With HSE06@PBE, we obtain for orthorhombic Ga2PAs [Pmn2_1] (-2% (001) biaxial strain) (remark: doubtful: the k-points may have missed a band edge, or a crossing of bands) a calculated energy band gap of 1.9 eV. In experiments on unstrained GaP0.5As0.5 (alloy, F-43m), the band gap is 2.05 eV.
With DFT (r2SCAN), we obtain for tetragonal HfTiO4 [P-42_1m] (-2.4% (110) biaxial strain) a calculated energy band gap of 2.8 eV. Experiment gives HfTiO4 (orthorhombic, Pbcn) an optical gap of 3.42 eV (film, annealed, indirect allowed transition, XPS Hf:Ti 0.38:0.62, optical absorption).